Fm-3m Na₂O (111) grown on F-43m BAs (111)A, fit 3 / r2SCAN+rVV10 / work of separation 0.452 J/m² / shortest distance across 2.91 Å / interface dipole -1.31 eV
Fd-3m CoAl2O4(110) on P-43m Cu3VSe4(110) / r2SCAN+rVV10 / work of separation 1.04 J/m² / shortest distance across 1.97 Å / interface dipole 0.717 eV
junction between Ge and Si₁₋ₓGeₓ (x = 0.4375), strained to Ge (110) / HSE06 + spin-orbit coupling / electron barrier from the first layer into the second -0.186 eV / hole barrier from the first layer into the second 0.345 eV / computed first layer's gap 0.716 eV / computed second layer's gap 0.875 eV
AuCr on amorphous Al2O3 / DFT-r2SCAN (remark: a learned potential made the glass; this method failed a lab check: effective work function on HfO₂) / effective work function 4.56 eV
junction between SrZrₓHf₁₋ₓO₃ (x = 0.75) and BaₓCa₁₋ₓZrO₃ (x = 0.5), strained to Ca₀.₅Pb₀.₅HfO₃ (001) / a dielectric-dependent hybrid + spin-orbit coupling / hole barrier from the first layer into the second 0.0271 eV / computed first layer's gap 6.01 eV / computed second layer's gap 5.54 eV
Ti₂Ni₂Si₃ [#63] / DFT-r2SCAN / bulk modulus 175 GPa
I-42d MgGeP₂ (110) grown on Fm-3m SnTe (110) / r2SCAN+rVV10 / work of separation 0.623 J/m² / shortest distance across 2.54 Å / interface dipole 0.341 eV
junction between GaSb and CdS₁₋ₓTeₓ (x = 0.3125), strained to InAs (110) / HSE06 + spin-orbit coupling (remark: this method failed a lab check: barrier for electrons) / electron barrier from the first layer into the second -0.606 eV
P6₃mc BeO (11-20)/P4₂/mnm SnO₂ (100) interface / r2SCAN+rVV10 with HSE06 band edges / valence offset (film less substrate) 0.345 eV / conduction offset (film less substrate) 7.09 eV
C2/c Ba2ZnO3(001) on F-43m ZnS(110) / r2SCAN+rVV10 / work of separation 1.02 J/m² / shortest distance across 1.90 Å / interface dipole -2.24 eV
junction between In₀.₂₅Al₀.₁₈₇₅Ga₀.₅₆₂₅As and In₀.₀₆₂₅Ga₀.₉₃₇₅As₀.₇₅P₀.₂₅, strained to GaAs (001) / HSE06 + spin-orbit coupling / electron barrier from the first layer into the second 0.0816 eV / hole barrier from the first layer into the second 0.0837 eV / computed first layer's gap 1.26 eV / computed second layer's gap 1.43 eV
Mo(110) on TiO2(101) (anatase structure) / r2SCAN+rVV10 (remark: this method failed a lab check: a work of adhesion's change between two substrates) / work of separation 1.83 J/m² / work of adhesion (at most twice the metal's surface energy) 1.83 J/m² / contact angle 117 degrees
monoclinic NbTe2 [C2/m] / r2SCAN+rVV10 / work of adhesion to MgO(001) by r2SCAN+rVV10 0.35 J/m² / energy of the interface with MgO(001) by r2SCAN+rVV10 1.15 J/m²
F-43m GaP (110) grown on Fd-3m La₂Hf₂O₇ (110) / r2SCAN+rVV10 / work of separation 0.896 J/m² / shortest distance across 1.91 Å / interface dipole 1.67 eV
junction between InₓGa₁₋ₓN (x = 0.0625) and AlₓGa₁₋ₓN (x = 0.75), strained to GaN (0001) / HSE06 + spin-orbit coupling (remark: this method failed a lab check: barrier for holes) / hole barrier from the first layer into the second 0.504 eV
Ca₃AlSi₃ [#44] / DFT-r2SCAN / computed band gap 0.0 eV